Sc$_{2}$InN, slab cut parallel to the (10$\bar{1}$0) plane, slab thickness of about 14 Å, indexed in the ordered cell, In atoms nearest the surface replaced with Al
functional: DFT-HSE06
calculated band gap: 0.00 eV

Ti3Nb3Al10 [Cmmm], neutral Ti-on-Al antisite (next to 8 Al and 4 Nb), 32-atom cell, from the pure elements
functional: DFT-HSE06
remark: doubtful: it includes the strain energy of another functional's geometry
defect formation energy: 0.09 eV

NiSbO2 [C2221], (001) surface, 9.8 Å film
functional: DFT-HSE06
net moment: 0.25 μB per atom

Fr$_{2}$HgF$_{6}$ [Fm$\bar{3}$m], V$_{F}^{×}$, 36-atom simulation cell
functional: DFT-HSE06
remark: doubtful: the average over energy may be far from the value at the Fermi level itself, and can even change the other way
density of states within about 0.4 eV of the Fermi level: 0.543 states/eV per atom

MgNiSi$_{3}$ [I4mm], V$_{Si}^{×}$ (5-fold site), 25-atom simulation cell
functional: DFT (LDA)
density of states within about 0.4 eV of the Fermi level: 0.380 states/eV per atom

V$_{3}$Mo$_{2}$ [R$\bar{3}$m], Vac$_{V}^{×}$ (next to 7 Mo and 7 V), Mo-rich environment, 35 atoms per supercell
functional: r²SCAN+SOC
remark: doubtful: it includes the strain energy of another functional's geometry
defect formation energy: 3.24 eV

D019 Ti3In [P63/mmc], Hg substituting for In, 1 in 6
functional: MS-B86bl
remark: doubtful: the average over energy may be far from the value at the Fermi level itself, and can even change the other way
density of states within about 0.4 eV of the Fermi level: 1.236 states/eV per atom

(010)-oriented Ag$_{2}$In surface [Pnma], 4.2 Å thick film
functional: DFT (LDA)
work function: 4.36 eV

ZnAt2 [I-42d]
functional: DFT-HSE06
lattice constant a: 6.683 Å
lattice constant c: 11.72 Å

Ca$_{2}$AlTaO$_{6}$ [P2$_{1}$/c]
functional: DFT-PBEsol
calculated smallest direct gap: 4.393 eV

monoclinic wolframite-type CuWO4 [P2/c], Y substituting for W, 1 in 4
functional: DFT-r2SCAN
remark: not the ground state
lattice constant a: 4.669 Å
lattice constant b: 5.408 Å
lattice constant c: 5.258 Å
mean distance from the doped site to its 6 nearest neighbours: 2.274 Å
change in volume per atom: 1.071 %

FeGe$_{3}$ [P$\bar{1}$]
functional: BEEF-vdW
calculated gap between filled and empty levels: 0.000 eV

Gd$_{3}$CuO$_{6}$ [P$\bar{1}$]
functional: SevenNet-0+D3(BJ) (machine-learned potential)
energy of formation: -2.82 eV per atom

(111)-oriented Pd$_{6}$Zn$_{2}$B surface [Fm$\bar{3}$m], 9.1 Å thick film
functional: BEEF-vdW
remark: doubtful: it includes the strain energy of another functional's geometry
surface energy: 1.22 J/m²

(101)-oriented Ti$_{6}$CSb$_{2}$ surface [Fm$\bar{3}$m], 9.6 Å thick film
functional: BEEF-vdW
calculated band gap: 0.00 eV

Mg$_{2}$Pb$_{4}$S$_{3}$Se$_{3}$ [P1], As$_{S}$ (site 2 of 3), 1-in-6 replacement
functional: GAM
remark: doubtful: it includes the strain energy of another functional's geometry
substitution energy: 1.93 eV